Computed values

Cu2InBS4 (I-42m) | an optimally tuned hybrid (PBE-based) | tuned percentage of short-range HF exchange 25.4 % | Wannier function spread (tuning orbital) 0.69 Å²
pyrochlore Eu2O7Ru2 | r²SCAN (remark: the magnetic order is undecided) | magnetization M 1.1 μB/atom
delta-O3W | an optimally tuned hybrid (PBE-based, with a spin-orbit correction) | calculated difference between the minimum direct gap and the fundamental gap with the optimally tuned hybrid functional 0.00 eV
MgAs2O4 (P42/mbc) | r²SCAN | magnetization M 0.0 μB/atom
F48RhRu8Sr7 (P1, #1) | r²SCAN | ΔE_f -2.7 eV per atom
B4Ba7Se13 (C2/c, #15) | r2SCAN+rVV10 | ΔE_f -1.5 eV per atom
AlIn2N3 (Cmc21, #36), Na interstitial (Na_i) | r²SCAN (remark: may include the filling of a band) | binding energy E_b of one inserted Na atom -2.70 eV | intercalation voltage for one added Na atom -2.70 V
Ag16Cd7O32Si8V (P1, #1) | r²SCAN | average volume per atom 14 Å³/atom
Ca2GeO4 (Pnma, #62), Cu interstitial (Cu_i) | r2SCAN, against HSE06's band edges | donor ionization energy 1.31 eV | ionization energy of the deepest defect level, measured from the nearer band edge 1.57 eV | acceptor ionisation energy (E_A − E_V) 4.15 eV
HgMg2S4Zn (I-42m, #121), carriers: electrons | PBEsol, with the gap widened to HSE06's | high-frequency dielectric constant with the band gap corrected to the HSE06 value 4.9 | static relative permittivity ε_r with the bandgap opened to match HSE06 9.0
olivine-type Cd2GeO4 (Pnma, #62) | r²SCAN | optical dielectric constant calculated with r2SCAN 3.84
MgNi (Pm-3m, #221) | r²SCAN | shear modulus G 52 GPa | modulus of elasticity 132 GPa
orthorhombic GeS (Pnma) | the RPA on parting layers (on PBEsol's orbitals, with r2SCAN+rVV10's spacing and relaxation) | exfoliation energy per unit area at the RPA level 28.3 meV/Å²
Al2BaGeS6 (P1, #1) | HSE06 | calculated bandgap 3.9 eV
F6MgPd (R-3, #148) | HSE06 | calculated bandgap 4.3 eV
HgY(211) (Pm-3m, #221) | r2SCAN+rVV10 | work function φ 3.5 eV